First-principles data

SCAN run on Si2CGe (Pmc21), -1.5% biaxial strain in the (100) plane, other dimensions held finished: density of states within about 0.2 eV of the Fermi level = 0.056 states/eV per atom